Simulation summary

A thin (001)-oriented layer of AgZr2 (about 12 Å thick, with titanium in place of the outermost zirconium) was studied in WC (remark: doubtful), where its density of states within about 0.2 eV of the Fermi level equals 0.828 states/eV per atom and its spin polarisation near the Fermi level equals 29.00 %.
A 2D sheet of diindium tritelluride (#166) (N = 2 layers) was studied in vdW-DF-cx, where its density of states within about 0.2 eV of the Fermi level equals 0.344 states/eV per atom.
Within DFT-PBEsol, a (110)-oriented TiHfGe2Si2 surface (#22) (thickness t = 8.6 Å) is found to have a density of states within about 0.2 eV of the Fermi level of 0.529 states/eV per atom.
Within DFT-PBEsol, a thin (0001)-oriented layer of antimony (about 15 Å thick, with arsenic in place of the outermost antimony) is found to have a density of states within about 0.2 eV of the Fermi level of 0.166 states/eV per atom.
a (10-11)-oriented NbTa2C3 surface (#189) (thickness t = 5.0 Å) was studied in DFT-PBEsol (remark: doubtful), where its density of states within about 0.2 eV of the Fermi level equals 0.114 states/eV per atom.
Within DFT-PBEsol, the (010) surface of Ta2NbWMo2 (Cmm2) (6.9 Å film) is found to have a density of states within about 0.2 eV of the Fermi level of 0.953 states/eV per atom.
Within DFT-PBEsol, a (001)-oriented theta-Ga2Cu surface (#123) (thickness t = 17.3 Å) is found to have a density of states within about 0.2 eV of the Fermi level of 0.372 states/eV per atom.
Within DFT (LDA), the (100) surface of HfZrAs4 (Pmn21) (7.3 Å film) (remark: doubtful) is found to have a density of states within about 0.2 eV of the Fermi level of 0.267 states/eV per atom.
a (100)-oriented PtCo2Fe3 surface (#10) (thickness t = 19.0 Å) was studied in DFT-PBE, where its density of states within about 0.2 eV of the Fermi level equals 0.749 states/eV per atom, its spin polarisation near the Fermi level equals -59.43 % and its largest spin moment on one atom equals 2.956 μB.
a (001)-oriented B11 AgZr surface (#129) (thickness t = 19.6 Å) was studied in rev-vdW-DF2, where its density of states within about 0.2 eV of the Fermi level equals 0.923 states/eV per atom.
Ni2GaAl (Fm-3m) was studied in WC, where its density of states within about 0.2 eV of the Fermi level equals 0.422 states/eV per atom and its mean Fermi velocity equals 7.181 10⁵ m/s.
β-molybdenum digermanide was studied in DFT-PBEsol, where its density of states within about 0.2 eV of the Fermi level equals 0.257 states/eV per atom and its mean Fermi velocity equals 3.891 10⁵ m/s.
a (001)-oriented magnesium metal surface (#225) (thickness t = 6.8 Å) was studied in DFT-PBE, where its density of states within about 0.2 eV of the Fermi level equals 0.626 states/eV per atom.
Within DFT (r2SCAN), a (010)-oriented NbTiSiGe surface (#8) (thickness t = 3.6 Å) is found to have a density of states within about 0.2 eV of the Fermi level of 0.649 states/eV per atom.
Within DFT (r2SCAN), a (110)-oriented L10 NiCo surface (#123) (thickness t = 8.6 Å) is found to have a density of states within about 0.2 eV of the Fermi level of 0.823 states/eV per atom, a spin polarisation near the Fermi level of -68.97 % and a largest spin moment on one atom of 2.090 μB.
The (110) surface of Au (Im-3m) (11.5 Å film) was studied in DFT-PBEsol, where its density of states within about 0.2 eV of the Fermi level equals 0.308 states/eV per atom.
a (110)-oriented tungsten surface (#229) (thickness t = 15.6 Å) was studied in vdW-DF-cx, where its density of states within about 0.2 eV of the Fermi level equals 0.614 states/eV per atom.
dibarium nitride (#166) was studied in DFT-PBEsol, where its density of states within about 0.2 eV of the Fermi level equals 0.663 states/eV per atom and its mean Fermi velocity equals 2.780 10⁵ m/s.
a (110)-oriented strontium diazenide surface (#139) (thickness t = 13.6 Å) was studied in DFT (LDA), where its density of states within about 0.2 eV of the Fermi level equals 0.522 states/eV per atom.
NbTaN (#129) was studied in DFT-PBE, where its density of states within about 0.2 eV of the Fermi level equals 0.574 states/eV per atom, its shear modulus (Hill average) equals 108.0 GPa, its Young's modulus (Hill average) equals 284.0 GPa, its elastic constant C11 equals 427.1 GPa, its elastic constant C12 equals 168.9 GPa and its elastic constant C13 equals 182.5 GPa.
Within DFT (LDA), Au2Ag (#71) is found to have a density of states within about 0.2 eV of the Fermi level of 0.262 states/eV per atom and a mean Fermi velocity of 12.12 10⁵ m/s.
Within DFT-PBEsol, the (110) surface of L10 FeNi (P4/mmm) (3.5 Å film) is found to have a density of states within about 0.2 eV of the Fermi level of 0.993 states/eV per atom, a spin polarisation near the Fermi level of -65.86 % and a largest spin moment on one atom of 2.872 μB.
TaTiC2 (#123) was studied in LDA (VWN), where its density of states within about 0.2 eV of the Fermi level equals 0.304 states/eV per atom and its mean Fermi velocity equals 6.642 10⁵ m/s.
Within revPBE, a (001)-oriented AlZr2N3 surface (#139) (thickness t = 6.7 Å) is found to have a density of states within about 0.2 eV of the Fermi level of 0.359 states/eV per atom.
HfVN2 (P-6m2) was studied in DFT (r2SCAN), where its density of states within about 0.2 eV of the Fermi level equals 0.439 states/eV per atom and its mean Fermi velocity equals 3.267 10⁵ m/s.
a (101)-oriented Tl2Au surface (#140) (thickness t = 8.9 Å) was studied in DFT-PBE, where its density of states within about 0.2 eV of the Fermi level equals 0.401 states/eV per atom.
A 2D sheet of 3R-niobium disulphide (1L nanosheet) was studied in DFT (LDA), where its density of states within about 0.2 eV of the Fermi level equals 0.827 states/eV per atom.
The (001) surface of AgCu2Sn (Cmcm) (8.8 Å film) was studied in DFT-PBEsol, where its density of states within about 0.2 eV of the Fermi level equals 0.303 states/eV per atom.
a (010)-oriented AlCu2Ti3 surface (#59) (thickness t = 16.7 Å) was studied in DFT (r2SCAN), where its density of states within about 0.2 eV of the Fermi level equals 0.679 states/eV per atom.
Within DFT-PBEsol, the (100) surface of Sc2Ni2Sn (P4/mbm) (7.0 Å film) is found to have a density of states within about 0.2 eV of the Fermi level of 0.715 states/eV per atom.
Within PBE+D3(BJ), a 2D sheet of AgSiF6 (#2) (N = 2 layers) is found to have a density of states within about 0.2 eV of the Fermi level of 0.660 states/eV per atom.
IrMo (#187) was studied in DFT-PBEsol, where its density of states within about 0.2 eV of the Fermi level equals 0.744 states/eV per atom and its mean Fermi velocity equals 5.991 10⁵ m/s.